Computed values

hexagonal Bi$_2$Si$_3$O$_9$ (P6$_3$/m, no. 176), Er incorporated on the Bi sublattice (Er$_{Bi}$), on 1 of 4 sublattice sites | DFT-PBEsol | energy of substitution -4.96 eV
AgBC4N4 (P-43m), Cu substituting for B, 1 in 4 | r2SCAN+D3(BJ)-ATM (remark: doubtful: it includes the strain energy of another functional's geometry) | energy of substitution 3.83 eV
tetragonal Ga$_4$PtRh (P4/mmm, no. 123), Pb incorporated on the Ga sublattice (Pb$_{Ga}$), on 1 of 16 sublattice sites | DFT-r2SCAN | energy of substitution 1.23 eV
tetragonal Rh$_5$LaSrAs$_2$ (P4/mmm, no. 123), Gd incorporated on the La sublattice (Gd$_{La}$), on 1 of 4 sublattice sites | PET-OMat-S (machine-learned potential) | energy of substitution -0.08 eV
rhombohedral CuSr$_2$Ba (R3m, no. 160), Hf incorporated on the Sr sublattice (Hf$_{Sr}$) (site 1 of 2), on 1 of 14 sublattice sites | r2SCAN+SOC (remark: doubtful: it includes the strain energy of another functional's geometry) | energy of substitution 1.62 eV
cubic Co$_4$Mg$_3$Si$_4$ (I-43m, no. 217), Cd incorporated on the Mg sublattice (Cd$_{Mg}$), on 1 of 12 sublattice sites | DFT-r2SCAN | energy of substitution 0.87 eV
Cu2CdSiS4 (Pmn21), Fe substituting for Cu, 1 in 8 | DFT-PBEsol | energy of substitution 1.11 eV
CrIrGa2 (Fm-3m), Al substituting for Ga, 1 in 16 | PET-OMat-S (machine-learned potential) | energy of substitution -0.65 eV
tetragonal Ga$_2$Se$_2$Te (I4$_1$md, no. 109), Pt incorporated on the Ga sublattice (Pt$_{Ga}$), on 1 of 16 sublattice sites | MACE-MPA-0 (machine-learned potential) | energy of substitution 1.86 eV
tetragonal In$_4$NAs$_3$ (P-4m2, no. 115), P incorporated on the N sublattice (P$_{N}$), on 1 of 4 sublattice sites | SevenNet-0+D3(BJ) (machine-learned potential) | energy of substitution -1.17 eV
trigonal copper germanium selenide (Cu$_2$GeSe$_3$) (P31m, no. 157), Si incorporated on the Ge sublattice (Si$_{Ge}$), on 1 of 6 sublattice sites | DFT-PBEsol | energy of substitution -0.30 eV
Co2HfSi2 (I4/mmm), Cu substituting for Si, 1 in 10 | OFR2 (remark: doubtful: it includes the strain energy of another functional's geometry) | energy of substitution 2.10 eV